Simulation summary

low-density a-InGaZnO4 model with ρ = 5.53 g·cm⁻³, Zn atom (bonded to 5 O; 2.40 Å from the defect) at interstitial H (charge +1; as a hydroxyl; nearest metals Zn at 2.4 Å, Ga at 2.6 Å, Ga at 2.6 Å, In at 3.1 Å and Zn at 3.2 Å) | r²SCAN (remark: not checked against measurements; a learned potential made the glass; without the cell's charged background, about 0.2 eV higher per unit of positive charge; with the core hole its sign may differ) | initial-state Zn 1s binding energy relative to the average for zinc in the defect-free film 0.14 eV | initial-state contribution to the Zn 1s binding energy shift, referenced to the same atom with no defect present 0.45 eV